First-principles data

Within r²SCAN on HSE06 geometries, a substitutional Mg impurity at the In site in cubic indium sesquioxide (Q = +1, S = 1, In site, CN 6, avg. d(In–O) = 2.19 Å, ~C1) (remark: a lower, rearranged state exists) is found to have a net spin on all the In atoms of -0.05 electrons, a net spin on all the Mg atoms of -0.01 electrons and a net spin on all the O atoms of 2.06 electrons.